Computed values

ordered W$_{0.75}$Mo$_{0.25}$S$_2$ in Pmm2, No. 25, Fe$_{\mathrm{W}}$ (site 2 of 3), 1 out of 6 by PBE+D3(BJ) → ΔE$_{sub}$ 2.69 eV
VN in P63mc, (11-20) surface, 8.9 Å film by GGA-PBEsol → surface formation energy 1.77 J/m2
zinc-blende aluminum arsenide, (110) surface, slab thickness = 8.1 Å by r²SCAN → ionization energy 5.66 eV; vs observed: AlAs (F-43m): ionisation energy 6 eV
hcp cobalt in P6$_3$/mmc, No. 194, (10$\bar{1}$0) surface, slab thickness = 10.6 Å by RPBE → calculated band-gap energy 0.00 eV; vs observed: bulk Co (P63/mmc): band gap 0 eV (a metal, no gap)